r2SCAN predicts that N replacing O, plus added H, near the interface of an amorphous Al2O3 layer on amorphous InGaZn4O7 (6.4 Å into the a-InGaZn4O7 from interface 1) (remark: one site in one model; a metastable level in HSE06; the glass itself may hold the carrier; includes a wider rearrangement of the stack; the same calculation in HSE06 missed its lab check) has a transition level above valence band of amorphous InGaZn4O7 (+5/+4) of 0.34 eV and a transition level above valence band of amorphous InGaZn4O7 (+4/+3) of 0.11 eV.